DFT results

At the PBEsol level, Ti-alloyed polar Pca2₁ Hf0.5Zr0.5O2 with Ti on 18.8% of cation sites (stress-free, one quasi-random Hf13Zr13Ti6O64 cell, uniform polarization reversal with oxygen crossing the cation planes, through Pbcm) (remark: the same calculation in r2SCAN+rVV10 missed its lab check; real films switch at far lower fields) shows a theoretical intrinsic coercivity from the steepest slope of the polarization-reversal path, forward of 13.1 MV/cm and an intrinsic coercive field from max. dE/dP along the path, backward switching of 13.2 MV/cm. According to RPBE on rescaled rev-vdW-DF2 geometries, Mg in place of one Ir atom 0.8 Å below the Si-terminated IrSi(011) surface (axes b < a < c, Mg relaxes off the site) (remark: the same calculation in rev-vdW-DF2 missed its lab check on pure metals) has an energy to replace one iridium atom with magnesium using the elemental solids as reservoirs of 0.36 eV and an energy of segregation from the corresponding site 3.5 Å deep to this site (negative if favorable) of -0.26 eV. According to PBEsol ΔSCF on r²SCAN+rVV10 geometries, a Ti atom (in C12H33N4Ti; bonded to 4 N, and to O of the surface) of reacted Ti(NEtMe)4 (turned into C12H33N4Ti (with H from the slab, on O)) on (101) face of alpha-cristobalite SiO2 carrying 4.9 hydroxyls per square nanometre as single silanols (coverage 0.61 per nm²) (remark: not checked against measurements; other products may be lower; less sure for a transition metal in a compound) has a core-level Ti 2p3/2 binding-energy shift (relative to Ti bonded to 4 N in gaseous Ti(NEtMe)4) of 0.89 eV. According to HSE06 on r²SCAN geometries, an O atom (bonded to 1 In and 2 Zn at 1.83 to 2.03 Å) in reduced-density amorphous InGaZnO4 (ρ = 4.75 g cm⁻³) (defect-free, quenched sample 2) (remark: such values missed their lab check; a learned potential made the glass) has a NQCC C_Q for ¹⁷O of 5.52 MHz. According to B2GP-PLYP-D3(BJ)//ωB97X-D3(BJ), gaseous Al(C5Me5)Me (name: methyl(pentamethylcyclopentadienyl)aluminium) (remark: not checked against measurements) has a vertical ionization potential of 5.49 eV, an adiabatic ionization potential of 4.55 eV, an electron affinity (vertical) of 0.28 eV, an adiabatic electron affinity (rearranged anion) of 0.86 eV and a vertical electron detachment energy of the rearranged anion of 1.82 eV. According to r2SCAN, interstitial Ir (Ir_{i}) in beta-trisilicon tetranitride (net spin 2 μB at charge +1 and 1 μB at charge 0) (remark: such energies were too low in their lab check) has a vertical emission energy for radiative electron capture at charge state +1 of 1.41 eV, an E_abs for electron photoemission to the conduction band from q = 0 (vertical) of 4.07 eV, a vertical emission energy for radiative capture of a hole by the defect in charge state 0 of 0.92 eV and a vertical optical transition energy for hole ionization at q = +1 of 3.58 eV. According to r2SCAN, an O atom (bonded to 2 In, 1 Ga and 1 Zn; 3.90 Å from the defect) at an O vacancy (charge +2; the missing O was bonded to 3 In and 1 Ga; nearest metals In at 2.1 Å, In at 2.5 Å, In at 2.5 Å, Ga at 2.8 Å and Ga at 3.7 Å) in amorphous mixed oxide of indium, gallium and zinc in the atomic proportions 3:2:1 (remark: such values missed their lab check; a learned potential made the glass) has a NQCC C_Q for ¹⁷O of -2.74 MHz and a quadrupolar asymmetry of 0.35. At the RPBE ΔSCF on r²SCAN+rVV10 geometries level, a C atom (bonded to 2 H and 2 C) of intact adsorbed CpH on adsorbate-free Cu(111) (coverage 1.14 per nm²) (remark: not checked against measurements) shows a core-level C 1s binding-energy shift (relative to C bonded to 2 H and 2 C in gaseous CpH, after adding the adsorbate-free surface's work function) of -1.33 eV. According to rev-vdW-DF2 with HSE06 band edges, interstitial Co (Co_{i}) in indium mononitride (with the pure elements as reservoirs) (remark: an unsure finite-size correction; a lower state may be missing; not checked against measurements) has a defect formation energy E^f for a mid-gap Fermi level of 1.48 eV and a q minimizing the formation energy E_f(q) at EF = Eg/2 above the VBM of 2 e. According to LAK on r²SCAN geometries, an O atom (bonded to 2 In and 1 Ga; to 2 In, 1 Ga and 1 Zn without the defect; 2.94 Å from the defect) at an O vacancy (charge 0; the missing O was bonded to 3 In; nearest metals In at 1.7 Å, In at 1.8 Å, In at 2.2 Å, In at 3.2 Å and Ga at 3.6 Å) in amorphous In-Ga-Zn oxide (In:Ga:Zn = 3:1:1) (remark: such values missed their lab check; a learned potential made the glass; the sign means little, as η is near 1) has a NQCC C_Q for ¹⁷O of 3.38 MHz. At the ωB97M-V//ωB97X-D3(BJ) level, the electron-induced ion-pair dissociation of gaseous Ti(GeH3)Cl3 into GeH3⁺ and TiCl3⁻ (remark: not checked against measurements; far from the other functionals) shows a thermochemical threshold Eth(0 K) of 7.18 eV. According to rev-vdW-DF2, CH3CCHCCH2 on Al/Ir-terminated IrAl(110) has a net Bader charge of the adsorbate of -0.79 e, a work function change upon adsorption at one adsorbate per 1.02 nm² of -0.69 eV and a wavenumber of the stiffest harmonic adsorbate mode of 3022 cm-1. According to RPBE//rev-vdW-DF2, CH2CN on Ni/Si-terminated NiSi(111) (remark: the same calculation in rev-vdW-DF2 missed its lab check) has an energy of formation from CH4(g), NH3(g) and H2(g) of 3.11 eV. According to transition-state theory on HSE06-D3(BJ)//r²SCAN+rVV10, the reaction Cl* + H* → HCl(g) (recombinative desorption) at neighbouring atoms of two dimers in one row (Ge-Cl and Ge-H) on otherwise clean Si(001)-(2×1) with a Ge top layer (2.36 nm² cell) (remark: r2SCAN+rVV10 missed its lab check on barriers; the products lie above the transition state) has a base-10 logarithm of the barrier-crossing rate constant in s⁻¹ at 400 °C of 3.5, a base-10 logarithm of the barrier-crossing rate constant in s⁻¹ at 600 °C of 5.7, a base-10 logarithm of the barrier-crossing rate constant in s⁻¹ at 800 °C of 7.0 and a base-10 logarithm of the barrier-crossing rate constant in s⁻¹ at 1000 °C of 8.0. According to scalar-relativistic r²SCAN, an isolated neutral Rh–Ag atom pair (lowest electronic state found, relative to the separate atoms) (remark: not checked against measurements) has an E_int at R = 0.8 Å of 573.6 eV, an E_int at R = 0.9 Å of 344.4 eV, an E_int at R = 1 Å of 215.3 eV, an E_int at R = 1.1 Å of 138.3 eV, an E_int at R = 1.2 Å of 89.46 eV and an E_int at R = 1.3 Å of 57.69 eV. At the optB88-vdW//rev-vdW-DF2 level, CH3Cl on N/Ti-terminated TiN(100) (remark: the same calculation in rev-vdW-DF2 missed its lab check on binding energies) shows a ΔG_ads (harmonic approximation, 200 °C, 10 Pa) of 0.55 eV, a ΔG_ads (harmonic approximation, 300 °C, 10 Pa) of 0.77 eV and a ΔG_ads (harmonic approximation, 400 °C, 10 Pa) of 0.98 eV. At the detailed balance with unit sticking on rev-vdW-DF2 level, RuCl3 adsorbed on Al-terminated RuAl(100) (remark: this method missed its lab check on binding energies; a bond is so stretched that an adsorbate may be little more than its pieces; some starts fell apart, so it may be short-lived) shows a log10 of the desorption rate constant in s⁻¹ at 200 °C of -44.0, a log10 of the desorption rate constant in s⁻¹ at 300 °C of -33.2 and a log10 of the desorption rate constant in s⁻¹ at 400 °C of -25.6. At the PBEsol level, the Σ3 (111)[1-10] symmetric tilt grain boundary in CsCl-type NiAl (pulled along its normal at 0 K with the lateral lattice held, 32-site bicrystal 4.0 Å across at its narrowest with boundaries 14 Å apart, 450 eV cutoff) (remark: not checked against measurements; usually a few % past an instability) shows an ideal tensile strength σ_max (peak normal stress) of 24.7 GPa. According to DD-r²SCAN, interstitial Ru in monoclinic HfO2 (P21/c) (net spin 1 μB at charge +1 and 0 μB at charge 0) (remark: such values missed their lab check) has a vertical emission energy for radiative electron capture at charge state +1 of 1.15 eV and an E_abs for electron photoemission to the conduction band from q = 0 (vertical) of 3.03 eV. At the ωB97X-D3(BJ) level, gaseous RhH(CO)2 (name: dicarbonylhydridorhodium) shows a Rh–H separation of 1.518 Å, a center-to-ligand Rh-C separation of 1.913 Å, an angle C-Rh-C of 159 deg and a C–Rh–H angle of 82 deg. At the HSE06 on r²SCAN geometries level, an O atom (bonded to 2 In and 1 Ga; 3.38 Å from the defect) at interstitial H (charge +1; as a hydroxyl; nearest metals In at 2.6 Å, In at 2.6 Å, In at 2.7 Å, In at 3.1 Å and In at 3.3 Å) in amorphous mixed oxide of indium, gallium and zinc in the atomic proportions 3:1:2 (remark: such values missed their lab check; a learned potential made the glass) shows a NQCC C_Q for ¹⁷O of 5.67 MHz. According to harmonic transition-state theory on RPBE//rev-vdW-DF2, the surface reaction AlH3I(ads) + TaI4(ads) → TaHI4(ads) + AlH2I(ads) on Al-terminated Al3Ta(110) has a log10 of the forward reaction rate per site in s⁻¹ at unit coverages and 200 °C of 2.4, a log10 of the forward reaction rate per site in s⁻¹ at unit coverages and 300 °C of 4.3, a log10 of the forward reaction rate per site in s⁻¹ at unit coverages and 400 °C of 5.6 and a log10 of the site-normalized backward rate constant in s⁻¹ at unit coverages, 300 °C of 4.3. At the r2SCAN level, an In atom (bonded to 6 O; 3.97 Å from the defect) at interstitial H (charge -1; as a hydroxyl; nearest metals Ga at 2.5 Å, Zn at 2.7 Å, In at 2.8 Å, Ga at 3.4 Å and Zn at 3.6 Å) in amorphous mixed oxide of indium, gallium and zinc in the atomic proportions 1:1:4 (remark: such values missed their lab check, which had only other elements; a learned potential made the glass; metals trap two of the electrons, and in HSE06 such forms are almost never as stable as charge +1; includes a lasting rearrangement of the glass) shows a ¹¹⁵In nuclear quadrupole coupling constant (C_Q) of 65 MHz and a quadrupolar asymmetry of 0.65. At the RPBE level, B2 RuGa (remark: not checked against measurements) shows a Sharvin conductance per unit area through the (001) plane of 1.22 ×10¹⁵ S/m², a Sharvin conductance per unit area through the (110) plane of 1.28 ×10¹⁵ S/m², a Sharvin conductance per unit area through the (111) plane of 1.29 ×10¹⁵ S/m² and an average Sharvin conductance per unit area over all plane orientations of 1.27 ×10¹⁵ S/m². At the rev-vdW-DF2 level, CH3N(CH2)CH3 adsorbed on Ir(111) shows a net Bader charge of the adsorbate of 0.05 e, a work function change upon adsorption at one adsorbate per 1.03 nm² of -1.23 eV and a wavenumber of the stiffest harmonic adsorbate mode of 3030 cm-1. According to r2SCAN, interstitial H in amorphous In-Ga-Zn oxide (In:Ga:Zn = 2:3:1) (mean over sites) (remark: a learned potential made the glass; not checked against measurements; the RPA puts such levels lower in energy) has an E_CBM − ε(+1/-1) (hydride only for q = -1) of -1.01 eV. At the binary-encounter-Bethe (BEB) theory on Hartree-Fock orbitals with an ωB97M-V threshold level, gaseous V(SiH3)3 (name: tris(silyl)vanadium) (remark: not checked against measurements; Hartree-Fock's electronic state may differ from DFT's) shows a total cross section for ionization by electron impact at 8 eV of 0.127 Å², a total cross section for ionization by electron impact at 10 eV of 0.868 Å², a total cross section for ionization by electron impact at 12 eV of 1.85 Å², a total cross section for ionization by electron impact at 15 eV of 4.35 Å², a total cross section for ionization by electron impact at 20 eV of 8.54 Å² and a total cross section for ionization by electron impact at 30 eV of 14.0 Å². At the ωB97M-V without VV10//ωB97X-D3(BJ) level, gaseous HfMeCl2 (name: dichloro(methyl)hafnium) (remark: not checked against measurements) shows a static isotropic electronic polarizability α_iso of 13.0 Å³. According to B3LYP-D4/C-PCM with no outer waters, the monoanion [CrO2F2(OH)]⁻ in water solution (trigonal bipyramidal, singlet) has a length of the O–H bond to the most positive H atom of 0.973 Å, a zero point energy EZP of 63.7 kJ mol⁻¹ and a ligancy of Cr of 5. According to rev-vdW-DF2//r²SCAN+rVV10, the reaction Hf(NEtMe)4 → C12H31HfN4* + H* (by C-H scission; Hf(NEtMe)4 = tetrakis(ethylmethylamido)hafnium) at a full inhibitor layer of bis(dimethylamino)dimethylsilane (bound by SiMe2(NMe2)2 → SiC4H12N* + C2H6N*; 1.3 per nm²), less one molecule per cell, on bare W(110) (1.48 nm² cell) (remark: not checked against measurements) has an apparent activation energy relative to the separated reactants of -1.35 eV, an activation barrier from the adsorbed state of 0.38 eV, a change in transition-state energy due to the inhibitor (inhibited − uninhibited, most favorable site on each) of 1.47 eV and a reaction energy from the separated reactants to the adsorbed products of -2.40 eV. At the transition-state theory on rev-vdW-DF2//r²SCAN+rVV10 level, (benzene)(1,3-cyclohexadiene)ruthenium adsorbed on a full inhibitor layer of acetic acid (bound by AcOH → C2H3O2* + ½ H2; 7.6 per nm²), less one molecule per cell, on bare Ru(0001) (1.57 nm² cell, gas at 10 Pa) (remark: not checked against measurements; with estimated vibrations) shows a log10 θeq of the intact molecule at 250 °C, neglecting reactions of -10.5. At the r2SCAN level, brittle cleavage along a (111) sheet of Cu solutes occupying Ag lattice sites in metallic silver (Fm-3m) (3.42 Cu per nm² or 1 per 4 primitive cells of the plane, neutral cell, cut between atomic planes 2.37 Å apart) (remark: this method missed its lab check) shows an E_seg per Cu atom (bulk → relaxed cleavage surface, negative values weaken cohesion) of 0.15 eV and a change in relaxed work of separation ΔW_sep/W_sep,0 relative to the pure crystal of 4.4 %.